{"formula": "BaZrAl4Ge4", "sg": "P2/m", "case": "-0.5% biaxial strain in the (001) plane", "xc": "PET-OMAD-S (machine-learned potential)", "strain energy per atom [meV atom⁻¹]": 0.312, "mean in-plane stress σ∥ (positive = tensile) [GPa]": -0.480}